Task: estimate the r2SCAN molecular dynamics result for the recoil ejection of RuO from the surface of (0001) surface of ruthenium, initially bare, with 1.3 oxygen atoms added per square nanometer (whole RuO group kicked away from the surface along its normal, ligands shared with neighbours included, 9 Ru-Ru and 2 O-Ru surface bonds, Ru 1.09 Å below the topmost atom, 0.76 nm² slab cell at 0 K, single trajectory, 10.3 eV recoil).
Answer: angle of its flight from the normal (as the Ru comes clear) 17 degrees, kinetic energy of its lateral motion (as the Ru comes clear) 0.07 eV, kinetic energy of the slab (as the Ru comes clear) 0.47 eV and largest displacement in the slab (as the Ru comes clear) 0.61 Å